Computed values

Within DFT (PBEsol), diffusion of Hf along the (112̄2)[11̄00] symmetric tilt GB in hcp Ru (remark: the same calculation in r2SCAN missed its lab check) is found to have an activation energy for migration of the Hf–vacancy pair on Ru sites along [11̄00] of 2.67 eV and an activation energy for migration of the Hf–vacancy pair on Ru sites along [112̄3̄] of 2.08 eV.